An As substitutional on Al (AsAl) in α-Al₂O₃ (lowest-energy configuration for each charge state) was studied in HSE06 (remark: the supercell may bias an open shell's anisotropy; not checked against measurements), where its lowest principal value of the defect elastic dipole, q = -1, Fermi energy at the valence-band maximum (expansion positive) equals 9.6 eV, its second-largest principal value of the elastic dipole tensor P_ij at q = -1 with the Fermi level at the valence band edge (positive sign for expansion) equals 26.6 eV and its P_1 in the -1 charge state for E_F = E_v (elastic dipole principal values ordered P_1 ≥ P_2 ≥ P_3, positive for dilatation of the crystal) equals 26.6 eV.

Within r²SCAN+rVV10, one Xe atom on free-standing monolayer h-BN with a four-atom hole (one N and its three neighbours) whose 6 rim atoms are replaced by O (at the transition state for passing through) is found to have a membrane deformation energy of 1.35 eV and a total m_spin of 0.00 Bohr magnetons.

Within transition-state theory on PBE0-D3(BJ), the gas-phase reaction Ir(thd)(CO)2 + H2 → IrH(CO)2 + Hthd (thd: 2,2,6,6-tetramethyl-3,5-heptanedionato) (remark: not checked against measurements; the saddle lies below the separated products; oxidative addition wasn't searched) is found to have a common logarithm of the pseudo-unimolecular rate constant in s⁻¹ at 200 °C with the co-reactant at 100 Pa of -9.1, a common logarithm of the pseudo-unimolecular rate constant in s⁻¹ at 300 °C with the co-reactant at 100 Pa of -6.7 and a common logarithm of the pseudo-unimolecular rate constant in s⁻¹ at 400 °C with the co-reactant at 100 Pa of -5.0.

Within RPBE//r²SCAN+rVV10, the reaction Cu(Me2amd)* + H(Me2amd)(g) → Cu(Me2amd)2* + 0.5 H2(g) (Me2amd = N,N'-dimethylacetamidinate) at the added Cu atom (originally bonded to 3 Cu) on Cu(111) with a single adatom (periodic surface cell, 1.37 nm² in area) (remark: not checked against measurements) is found to have a ligand uptake energy (negative = exothermic) of 0.29 eV.

an isolated pair of neutral N and Pb atoms (lowest electronic state found, spin-unrestricted) was studied in scalar-relativistic r²SCAN, where its ⟨S**2⟩ at r = 0.5 Å equals 0.76, its ⟨S**2⟩ at r = 0.6 Å equals 0.76, its ⟨S**2⟩ at r = 0.7 Å equals 0.75, its ⟨S**2⟩ at r = 0.8 Å equals 0.75, its ⟨S**2⟩ at r = 0.9 Å equals 0.75 and its ⟨S**2⟩ at r = 1 Å equals 0.75.

Within rev-vdW-DF2, MoOCl₄* decomposition to MoOCl₃* + Cl* over Mo/N-terminated β-Mo₂N(001) (remark: this method puts whole depositions too far uphill) is found to have an energy of reaction with all species adsorbed separately of -0.97 eV.

Within CCSD(T)//ωB97X-D3(BJ), the gas-phase ion-pair formation e⁻ + AlF3(NHMe2) → AlF2(NHMe2)⁺ + F⁻ + e⁻ (remark: not checked against measurements) is found to have an E_th (thermochemical, 0 K) of 9.88 eV.

Within harmonic transition-state theory on RPBE//rev-vdW-DF2, Mo–Br bond scission of MoBr* to Mo* + Br* over the Si termination of tetragonal MoSi₂(112) is found to have a log10(k_1/s⁻¹), forward step, T = 200 °C of 2.1, a log10(k_1/s⁻¹), forward step, T = 300 °C of 3.9, a log10(k_1/s⁻¹), forward step, T = 400 °C of 5.2 and a log10 of the backward rate constant in site⁻¹ s⁻¹ at 300 °C and unit coverages of 9.8.

Within ωB97M-V/SMD//B3LYP-D4, HF₂⁻-mediated Si–Ge bond scission in the SiGe model cluster SiH₂F-GeH₃ in water (associative pathway, 3 additional explicit waters, etchant concentration 1 mol/L) (remark: this method missed its lab check; the change with temperature is unreliable; ωB97M-V's barriers for Ge and SiGe are far above those from measured etch rates) is found to have a largest free energy barrier at 80 °C measured from the reactants or any preceding minimum of 54.0 kJ/mol and a log10 of the per-bond transition state theory rate in s⁻¹ at 80 °C in 1 M etchant of 4.9.

B at an interstitial site (Bᵢ) in zinc-blende Si₀.₅Ge₀.₅ (alloy with ordered site occupancy, spin-only moment 0 μ_B at charge state +1, 1 μ_B at charge state 0, higher-energy metastable configuration at charge state 0) was studied in DD-r²SCAN (remark: one charge is never the lowest (negative U); such barriers missed their lab check, and real ones can be far lower), where its classical hole trapping barrier from configuration-coordinate potential energy curves, defect charge 0 before capture equals 0.02 eV.

Within HSE06 on r²SCAN+rVV10 geometries, wurtzite Al0.75Sc0.25N with B on 2.08% of the cation sites (stress-free, one quasi-random Al35Sc12BN48 cell, uniform polarization reversal through the layered hexagonal structure) is found to have a calculated band gap (at the transition state) of 3.05 eV.

Within PBEsol, the band of the bend of OH bonded to Si (one mode per cell) at the reacting site after the step O-HfCl3* + H2S → O-HfCl2(SH)* + HCl (earlier: HfCl4 binds at O-H and loses Cl as HCl) on α-cristobalite SiO2(101) with 4.9 single silanols per nm² (1.6 nm² cell) (remark: not checked against measurements; the product may have lower forms) is found to have an I_IR per cell (E ⊥ surface) of 23 km/mol.

Within PBEsol + Boltzmann transport, RuSb (Pnma) (remark: the same calculation in r2SCAN missed its lab check; the mean free path is too short for Boltzmann transport to be reliable) is found to have an electrical resistivity due to phonon scattering at 295 K, current along a of 109 micro-ohm cm, a phonon-limited electrical resistivity along b at 295 K of 34.4 micro-ohm cm, an electrical resistivity due to phonon scattering at 295 K, current along c of 76.1 micro-ohm cm and a direction-averaged phonon-limited resistivity at 295 K of 58.4 micro-ohm cm.

The reaction [C11H19O2]* + HfCl4 → Cl* + [C11H19O2]HfCl3* at a full inhibitor layer of 2,2,6,6-tetramethyl-3,5-heptanedione (enol) (bound by Hthd → C11H19O2* + ½ H2; 1.3 per nm²) on clean W(110) (1.48 nm² of surface per supercell) was studied in r²SCAN+rVV10 (remark: not checked against measurements), where its E(adsorbed products) − E(separated reactants) equals 0.11 eV.

Within PBEsol, C-segregated Mo(001)/TiN(001) coincidence interface (one impurity atom per 0.79 nm², near-coincidence match of 8:9 surface cells, in-plane rotation 45°, misfit accommodated by straining TiN -0.7% and -0.7%) (remark: the same calculation in r2SCAN missed its lab check; an idealized interface, with no sites tried inside the TiN) is found to have a change in ideal work of separation per segregant atom, Rice-Wang thermodynamic model, segregant on the Mo fracture surface (negative if embrittling) of -0.37 eV.

An O atom (bonded to 1 In and 3 Zn; 3.86 Å from the defect) at an O vacancy holding one H (charge +1; as H on metal; the missing O was bonded to 1 In and 3 Zn; nearest metals Zn at 1.9 Å, Zn at 1.9 Å, Zn at 2.3 Å, In at 2.4 Å and Ga at 3.6 Å) in amorphous InGaZnO4 (cooled at 270 K/ps) was studied in HSE06 on r²SCAN geometries (remark: such values missed their lab check; a learned potential made the glass), where its ¹⁷O QCC (C_Q) equals 2.68 MHz.

Within r²SCAN+rVV10, a surface S atom (bonded to Zn, and to Mo of the adsorbate; accepting 2 H bonds from S; 0.2 Å below the adsorbate-free surface's top heavy atom) beside the adsorbed product of the step S-H* + MoO2Cl2 → S-MoO2Cl* + HCl on zinc-blende ZnS(110), with one H2S for each top Zn, a third of them split into SH and H (coverage 0.82 per nm²) (remark: the surface is metastable, as it has a lower form; the product may have lower forms) is found to have a S–Zn bond length of 2.34 Å, a sulfur–molybdenum bond distance to the adsorbate of 2.25 Å and a shortest accepted hydrogen-bond distance r(H···A) with S as donor of 2.47 Å.

the gas-phase ion-pair formation e⁻ + ZnH(NMe2) → ZnH⁺ + NMe2⁻ + e⁻ was studied in CCSD(T)//ωB97X-D3(BJ) (remark: not checked against measurements), where its E_th (thermochemical, 0 K) equals 10.51 eV.

Within r²SCAN, Ge-doped GaAs (F-43m, 6.9×10²⁰ cm⁻³, 3.12% of Ga sites substituted) (non-SOC calculation, ordered array of neutral impurities, host at its undoped r2SCAN lattice constants) (remark: not checked against measurements) is found to have an undoped-host L-valley offset E_L − E_c of 0.409 eV and a doping shift ΔE_L − ΔE_c of the CB valley at L relative to the band edge of 0.135 eV.

Within r²SCAN, Cl_O in amorphous In-Ga-Zn-O (In:Ga:Zn = 2:2:1) (O site originally coordinated by two Ga (1.83, 1.87 Å) and one In (2.19 Å), Fermi level at the CBM, referenced to ½Cl₂ and ½O₂) (remark: a learned potential made the glass; not checked against measurements; one site in one model) is found to have an E_form, charge state +1 of 2.63 eV.

an isolated Ca⁰–Os⁰ atom pair (energies in the center-of-mass system, classical scattering by the repulsive branch of the lowest state identified) was studied in scalar-relativistic r²SCAN (remark: not checked against measurements), where its transport cross section at 100 eV equals 4.06 Å², its transport cross section at 300 eV equals 2.63 Å², its transport cross section at 1000 eV equals 1.48 Å² and its transport cross section at 3000 eV equals 0.781 Å².

An O atom (bonded to 2 In and 1 Zn; to 3 In and 1 Zn without the defect; 3.07 Å from the defect) at an O vacancy holding two H (charge 0; as two H on metals; the missing O was bonded to 4 In; nearest metals In at 1.9 Å, In at 2.4 Å, In at 2.6 Å, In at 3.5 Å and In at 3.6 Å) in a-InGaZnO (In:Ga:Zn = 2:1:1) was studied in r²SCAN (remark: such values missed their lab check; a learned potential made the glass; includes a lasting rearrangement of the glass; the sign means little, as η is near 1), where its ¹⁷O QCC (C_Q) equals -2.78 MHz and its EFG tensor asymmetry equals 0.94.

Within r²SCAN+rVV10, t-ZrO₂:Y (P42/nmc) with 6.25% Y on the cation sublattice and 1.56% charge-compensating V_O on the O sublattice (epitaxial constraint: polar phase (111), biaxial strain +3%, orientation of lowest energy for this phase, 1 SQS, Zr₃₀Y₂O₆₃) (remark: this method missed its lab check; the tetragonal cell is distorted, and is tetragonal only on average) is found to have an excess energy over the monoclinic thin film of 13.4 meV per formula unit.

Within r²SCAN, InP (F4̄3m) (tensile axis [100], superimposed isotropic tension held at 2 GPa, remaining stresses relaxed, with the hydrostatically expanded crystal as the stress and strain reference) is found to have a strain enthalpy at 1% tensile strain of 0.5 meV atom⁻¹, a strain enthalpy at 2.5% tensile strain of 3.2 meV atom⁻¹, a strain enthalpy at 5% tensile strain of 13.0 meV atom⁻¹, a strain enthalpy at 7.5% tensile strain of 29.5 meV atom⁻¹, a strain enthalpy at 10% tensile strain of 53.0 meV atom⁻¹ and a strain enthalpy at 12.5% tensile strain of 83.4 meV atom⁻¹.